Computed values

a 6-atom Sb cluster on W(110), with half a layer of O in threefold hollows (2×1), unreacted with the surface / r2SCAN+rVV10 (remark: this method missed its lab check; the flat form isn't level) / relative energy of the upright or heaped isomer with respect to the flat-lying isomer: 0.75 eV
3-atom Fe cluster on bare β-Si3N4(0001), before reaction with the surface / PBEsol (remark: the same calculation in r2SCAN+rVV10 missed its lab check; an atom lies within the surface; the surface is metastable, as it has a lower form) / relative energy of the upright or heaped isomer with respect to the flat-lying isomer: 1.36 eV
Sn_6/ZrN(100) (clean surface), before reaction with the surface / PBEsol (remark: the same calculation in r2SCAN+rVV10 missed its lab check; the flat form isn't level) / relative energy of the upright or heaped isomer with respect to the flat-lying isomer: 0.06 eV
cluster of 5 Al atoms on a MoSe2 monolayer, before reaction with the surface / rev-vdW-DF2 (remark: the same calculation in r2SCAN+rVV10 missed its lab check) / relative energy of the upright or heaped isomer with respect to the flat-lying isomer: -0.09 eV
In6 adsorbed on single-layer 1T-SnS2, before reaction with the surface / rev-vdW-DF2 (remark: the same calculation in r2SCAN+rVV10 missed its lab check; a larger cell may hold a lower, longer shape; rests on an intact structure that is metastable against reacting with the surface) / relative energy of the upright or heaped isomer with respect to the flat-lying isomer: 0.67 eV
Ni5/Pt(111), before reaction with the surface / r2SCAN+rVV10 (remark: this method missed its lab check) / relative energy of the upright or heaped isomer with respect to the flat-lying isomer: 0.98 eV
Ti_3/m-HfO2(-111) (clean surface), before reaction with the surface / PBEsol (remark: the same calculation in r2SCAN+rVV10 missed its lab check) / relative energy of the upright or heaped isomer with respect to the flat-lying isomer: 1.76 eV
supported Re cluster of 3 atoms on α-SiO2(101) (cristobalite) with 4.9 single SiOH/nm², before reaction with the surface / PBEsol (remark: the same calculation in r2SCAN+rVV10 missed its lab check; may include a change of the surface itself; rests on an intact structure that is metastable against reacting with the surface; the flat form isn't level) / relative energy of the upright or heaped isomer with respect to the flat-lying isomer: 0.19 eV
3-atom Sn cluster on TiN(111) terminated by a complete F layer at the positions of the next N layer, before reaction with the surface / r2SCAN+rVV10 (remark: this method missed its lab check; an idealized termination) / relative energy of the upright or heaped isomer with respect to the flat-lying isomer: 0.08 eV
Nb4/Co(0001), before reaction with the surface / r2SCAN+rVV10 (remark: this method missed its lab check; the program warned about an electronic state) / relative energy of the upright or heaped isomer with respect to the flat-lying isomer: 0.81 eV
a 4-atom Sn cluster on monolayer 1T-PtSe2, unreacted with the surface / rev-vdW-DF2 (remark: the same calculation in r2SCAN+rVV10 missed its lab check) / relative energy of the upright or heaped isomer with respect to the flat-lying isomer: 0.26 eV
Sb_3/GaAs(110) (clean surface), before reaction with the surface / PBEsol (remark: the same calculation in r2SCAN+rVV10 missed its lab check) / relative energy of the upright or heaped isomer with respect to the flat-lying isomer: 0.69 eV